When a (11-20)-oriented surface of CrNi3 [P-6m2] (film thickness 4.9 Å) is calculated with DFT-PBEsol (remark: doubtful), the work function φ is 4.45 eV.
When a (11-20)-oriented surface of HgZnSe2 [R3m] (film thickness 4.1 Å) is calculated with DFT-PBEsol, the electron affinity (EA) is 3.95 eV.
We ran DFT-PBE on a (10-10)-oriented surface of PdNiBi2 [P-3m1] (film thickness 11.0 Å) and found that its work function φ is 4.19 eV.
When a (001)-oriented surface of ditantalum pentoxide [C2/m] (film thickness 3.4 Å) is calculated with HSE06@PBE, the ionization potential (IP) is 6.43 eV.